Calculated properties

crystal & symmetry & method & result \\
\hline
RhZnGa4 & I4/mcm & r²SCAN & ⟨V_Bader⟩(Rh) 18.2 Å^3; ⟨V_Bader⟩(Zn) 13.7 Å^3; ⟨V_Bader⟩(Ga) 16.3 Å^3 \\
tetragonal Pd2ScO4 & I41/a, no. 88 & r²SCAN & ⟨V_Bader⟩(Pd) 12.9 Å^3; ⟨V_Bader⟩(Sc) 8.4 Å^3; ⟨V_Bader⟩(O) 10.4 Å^3 \\